[HSE06 on r²SCAN geometries] InSb (F-43m) with Zn on 6.25% of the In sites (9.0×10²⁰ cm⁻³), periodic array of neutral dopants, at the undoped r2SCAN+rVV10 lattice, no spin-orbit coupling (remark: not checked against measurements): shift of the valence band edge on doping (aligned at the host's cores) = 0.097 eV, spectral weight kept by the valence band edge = 99 %, share of the valence band edge on Zn = 1.3 %, shift of the conduction band edge on doping (aligned at the host's cores) = 0.083 eV, spectral weight kept by the conduction band edge = 99 %, share of the conduction band edge on Zn = 2.5 %
[r²SCAN+rVV10] NH2/NH-terminated a-Si3N4 (4.3 NH2 nm⁻², 4.3 NH nm⁻²), etch step (*N)SiF3 + H2O(g) → *NH + SiF3(OH)(g) (H2O breaking the last Si-N back bond; once the site has reacted with 2 HF), initial d(Si-F) = 1.57, 1.58, 1.59 Å and d(Si-N) = 1.68 Å at the reacting Si, 1.68 Å bond broken, cell area 1.16 nm² (remark: one patch of a glass that a learned potential made; one site of one small amorphous model; the reference surface relaxed to a lower form; the surface is metastable, as it has a lower form): highest occupied level of the slab (before the step, relative to vacuum) = -5.09 eV, lowest unoccupied level of the slab (before the step, relative to vacuum) = -0.94 eV
[HSE06] m-HfO2, Nb–Ba complex (Nb_Hf–Ba_Hf), lowest formation energy configuration for each q (remark: the supercell may bias an open shell's anisotropy; it may have changed its form; not checked against measurements): transition level above the valence band top at -2% biaxial strain in the (001) plane (-1/-2) = 4.534 eV
[r2SCAN] additional N atom in a-Ta50Si20N30, in one cell, at the highest saddle of the easiest endless path, with nearby atoms Si 1.76, Ta 2.04, Ta 2.13 Å away (remark: a learned potential made the glass; no mode is imaginary here, as the unstable one also moves the host): vibrational frequency of N in the fixed host (lowest of three modes) = 290 cm⁻¹, vibrational frequency of N in the fixed host (middle of three modes) = 391 cm⁻¹, vibrational frequency of N in the fixed host (highest of three modes) = 690 cm⁻¹
[PBE0-D3(BJ) on r²SCAN+rVV10 geometries] amorphous-phase GeO2, reaction Ge-O + HBr → Ge-Br + H-O of one molecule with one Ge-O bond, one bond chosen for product stability, 1.74 Å long, coordination 4 O at the attacked Ge and 2 Ge at the leaving O, angle at that O 136° (remark: barely checked against measurements; a learned potential made the glass; probably about 0.2 eV too low, to judge by coupled cluster on molecules; the attacked bond doesn't fully break): transition-state energy (relative to the free gas and the empty glass) = 0.18 eV, activation barrier (from the molecule's lowest state beside the bond) = 0.62 eV
[r²SCAN molecular dynamics] N2OSi2, knocked-on nitrogen atom, sinoite-type, a > b > c, coordinated by 3 Si, 200-atom cell, T = 0 K, initial velocity along [-0.17 1 -0.64], 54° from a bond vector toward a neighbor, aimed to miss the Si atom 1.0 Å ahead by 1.4 Å (remark: this method missed its lab check in oxides; an atom ends near the limit at which its site counts as vacant): threshold displacement energy (for a Frenkel pair, not necessarily of the struck atom) = 16.4 eV
[r²SCAN+rVV10 on r²SCAN geometries] GaP (space group P63mc), mode I cleavage on (10-10), WZ, layer spacing at cut 2.22 Å, both faces Ga–P terminated (remark: not checked against measurements): relaxed work of separation (both faces together, in the 1×1 cell) = 1.84 J/m², rigid work of separation (both faces together, unrelaxed) = 2.81 J/m², peak traction (in rigid separation, estimated at r2SCAN's peak opening) = 19.3 GPa
[r²SCAN+rVV10] Ta-on-Mo substitutional defect in unsupported monolayer 2H-MoS2 subjected to 2% equibiaxial compression (remark: not checked against measurements): formation energy when neutral (from bcc Ta and bcc Mo) = -0.12 eV